Computed values

wurtzite gallium mononitride, (Mn(Ga) + O(N)) complex, charge +1, spin 2, about Cs symmetry, nucleus: Ga with 4 N at 1.94 to 1.98 Å, 3.13 Å from the atom with the most spin, mean of 2 alike; HSE06 (remark: the isotropic part lacks core polarization); gallium-69 contact hyperfine constant: 8.95 MHz; ⁶⁹Ga anisotropic hyperfine parameter b (A∥ = a + 2b): 0.64 MHz
monoclinic gallium sesquioxide, (Ge(Ga) + N(O)) complex, charge +1, spin 1/2, on the Ga site with 4 O at a mean 1.84 Å and the O site with 3 Ga at a mean 1.87 Å, about C1 symmetry, nucleus: Ga with 3 O at 1.83 to 1.86 Å and 1 N at 1.91 Å, 1.91 Å from the atom with the most spin; r2SCAN on HSE06 geometries (remark: the isotropic part lacks core polarization; in a test radical the isotropic part was over 25% off the all-electron value); gallium-69 contact hyperfine constant: -107 MHz; ⁶⁹Ga anisotropic hyperfine parameter b (A∥ = a + 2b): 2.39 MHz